Calculations on wz-CdSe (P6_3mc) with 2.78% Al substitution on the Cd sublattice, 4.9×10²⁰ cm⁻³ (neutral dopants in a periodic supercell, undoped r2SCAN+rVV10 lattice parameters) with r²SCAN (remark: the same calculation in HSE06 missed its lab check) yield a relative SOC correction to m_opt for the undoped host with rigid bands at the same electron concentration n of 0.0 %.
Calculations on InSb:Hg (F-43m, N_Hg = 4.5×10²⁰ cm⁻³, 3.12% of In sites) (neutral dopants in a periodic supercell, undoped r2SCAN+rVV10 lattice parameters) with r²SCAN (remark: the same calculation in HSE06 missed its lab check) yield an effect of spin-orbit interaction on the optical effective mass m*_opt (pure host, rigid bands, equal hole count) of 25 %.
Calculations on InAlP2 (P-4m2) with Be on 3.12% of the In sites (3.4×10²⁰ cm⁻³) (ordered alloy, periodic array of neutral dopants, at the undoped r2SCAN lattice) with r²SCAN (remark: the same calculation in HSE06 missed its lab check) yield an effect of spin-orbit interaction on the optical effective mass m*_opt (pure host, rigid bands, equal hole count) of 3 %.
With r²SCAN, we obtain for AlSb (F-43m) with Te on 1.56% of the Sb sites (2.7×10²⁰ cm⁻³) (periodic array of neutral dopants, at the undoped r2SCAN+rVV10 lattice) (remark: the same calculation in HSE06 missed its lab check) a relative SOC correction to m_opt for the undoped host with rigid bands at the same electron concentration n of 1 %.
Calculations on heavily silicon-doped BP (F-43m, 1.3×10²¹ dopant atoms/cm³ on 3.12% of the boron sites) (periodic dopants in charge state q = 0, undoped lattice parameters from r2SCAN) with r²SCAN (remark: the same calculation in HSE06 missed its lab check) yield a relative SOC correction to m_opt for the undoped host with rigid bands at the same electron concentration n of 0.0 %.
Calculations on InN:Ge (P6₃mc) with [Ge] = 8.9×10²⁰ cm⁻³ (2.78% of In sites) (periodic dopants in charge state q = 0, undoped lattice parameters from r2SCAN) with r²SCAN (remark: the same calculation in HSE06 missed its lab check) yield a relative SOC correction to m_opt for the undoped host with rigid bands at the same electron concentration n of 0.0 %.
With r²SCAN, we obtain for MgZnO2:H (space group Pmc2₁) with H substituting 6.25% of O, [H_O] = 2.6×10²¹ cm⁻³ (ordered alloy, periodic array of neutral dopants, site beside 2 Mg and 2 Zn, at the undoped r2SCAN lattice, site symmetry m) (remark: the same calculation in HSE06 missed its lab check; another form is close in energy, and other methods may prefer it) a relative SOC correction to m_opt for the undoped host with rigid bands at the same electron concentration n of 0.0 %.
Calculations on Te-doped Si3Ge (P-4m2, 3.12% of Ge sites substituted, 3.8×10²⁰ cm⁻³) (ordered alloy, neutral dopants in a periodic supercell, undoped r2SCAN lattice parameters) with r²SCAN (remark: the same calculation in HSE06 missed its lab check) yield a relative SOC correction to m_opt for the undoped host with rigid bands at the same electron concentration n of 0.0 %.
With r²SCAN, we obtain for GaP:Zn (F-43m, N_Zn = 7.7×10²⁰ cm⁻³, 3.12% of Ga sites) (periodic dopants in charge state q = 0, undoped lattice parameters from r2SCAN) (remark: the same calculation in HSE06 missed its lab check) an effect of spin-orbit interaction on the optical effective mass m*_opt (pure host, rigid bands, equal hole count) of 5 %.
With r²SCAN, we obtain for BAs:Zn (F-43m, N_Zn = 5.7×10²⁰ cm⁻³, 1.56% of B sites) (periodic dopants in charge state q = 0, undoped lattice parameters from r2SCAN) (remark: the same calculation in HSE06 missed its lab check) an effect of spin-orbit interaction on the optical effective mass m*_opt (pure host, rigid bands, equal hole count) of 14 %.